DFT results

GGA-PBEsol gives a (001)-oriented surface of MnSbSe2Br (space group Pnma) (12.7 Å slab) (remark: not the ground state) a surface energy of 0.29 J/m^2.